DFT results

Q: What does r²SCAN give for O_i in the asymmetric Σ23 (40.5°) (5 -14 3)/(-5 -13 6) GB, bcc Mo (site ranked 36 of 86 from the most stable by a learned potential, 0.66 solute atoms per nm²)?
A: The shortest O-Mo contact is 1.98 angstrom, the oxygen solute charge by Bader partitioning is -1.24 e and the Voronoi volume of the O solute is 11.3 Å3.